Calculated properties

1. TiO2-II (Pbcn), Ca substituting for Ti, 1 in 8: MACE-MPA-0 (machine-learned potential) ΔE_sub 4.20 eV
2. tetragonal ZrNb2Al (P4/mmm), neutral Nb self-interstitial, 32-atom cell, from the pure elements: HSE06 hybrid DFT (remark: doubtful: it includes the strain energy of another functional's geometry) E_form 1.71 eV
3. Hf8Mo3WPb4 (I4/mmm): GGA-PBEsol mean atomic volume 20.0 Å3/atom
4. YSb4Te7 (P-3m1), Sn substituting for Sb (3-fold site), 1 in 12: r2SCAN+D3(BJ) electronic density of states near the Fermi level (within about 0.4 eV) 0.346 states/eV per atom
5. θ-Al2Cu, Sb dopant on an Al site, 3.12% Sb: r2SCAN meta-GGA unit cell dimension a 6.006 Å, c-axis length 4.860 Å, mean distance between the dopant and its 15 nearest neighbours 3.002 Å, atomic volume change ΔΩ/Ω0 1.465 %
6. (001)-oriented tetragonal CsReO4 surface (I4_1/amd), 14.7 Å film: GGA-PBEsol E_vac − E_CBM 3.16 eV
7. Rb2P2MnS6 (P21/c), (010) surface, 12.2 Å film: r2SCAN meta-GGA largest single-site spin moment (m_max) 4.496 Bohr magnetons
8. (010)-oriented monoclinic BeHg5Te6 surface (Cm), 20.2 Å film: r2SCAN meta-GGA mean nearest-neighbour distance 2.669 Å, film thickness (nucleus to nucleus) 19.00 Å, minimum nearest-neighbour distance 2.433 Å
9. CoPt2 (P-62m), (10-10) surface, 12.6 Å film: HSE06 hybrid DFT electronic density of states near the Fermi level (within about 0.2 eV) 0.314 states/eV per atom, spin polarization near the Fermi level -28.31 %, largest single-site spin moment (m_max) 2.506 Bohr magnetons
10. (100)-oriented orthorhombic Ag3CuIn surface (Pnma), 3.5 Å film: DFT-LDA (remark: doubtful: it includes the strain energy of another functional's geometry) surface energy 1.25 J/m2
11. tetragonal LaScAl2 (P4/mmm): PET-OMat-S (machine-learned potential) B0 61 GPa
12. (010)-oriented orthorhombic MnNi5 surface (Cmmm), 15.7 Å film: GGA-PBEsol surface energy 2.67 J/m2
13. (10-10)-oriented hexagonal Ti5In surface (P-62m), 17.5 Å film: HSE06 hybrid DFT calculated bandgap 0.00 eV
14. trigonal Ta2WMoC4 (P3m1), neutral missing C atom (next to 3 Mo and 3 Ta), 32-atom cell: r2SCAN meta-GGA electronic density of states near the Fermi level (within about 0.4 eV) 0.387 states/eV per atom
15. Hf4FeGa (P4/mcc), (101) surface, 8.3 Å film: MS1 (remark: doubtful: it includes the strain energy of another functional's geometry) surface energy 1.98 J/m2
16. Zn2In3, film with its surfaces parallel to the (100) planes, about 11 Å thick: optB86b-vdW electronic density of states near the Fermi level (within about 0.2 eV) 0.451 states/eV per atom